Computed values

ordered Ge₀.₅Si₀.₅O₂ (Cmmm), under uniaxial strain of +1% in the [100] direction by r2SCAN → directionally averaged hole effective mass (harmonic mean) 1.286 m_e, strain-induced change in total energy 1.185 meV/atom, uniaxial stress σ (positive in tension) 5.016 GPa
PbHg₃S₄ (R3m) by PBE → directionally averaged hole effective mass (harmonic mean) 0.350 m_e